DFT results

Crystal; System; Theory; Remark; Harmonic wavenumber [cm-1]
α-cristobalite SiO2(101) with 4.9 single silanols per nm²; gain peak (mostly the Si-O stretch of O bonded to Hf and Si) in the infrared difference spectrum (after less before, reacting groups only, field normal to the surface, 20 cm-1 line width) of the step O-H* + Hf(OiPr)4 → O-Hf(OiPr)3* + iPrOH, 1.6 nm² cell; r2SCAN+rVV10; "such values missed their lab check in r2SCAN+rVV10; the product may have lower forms"; 1064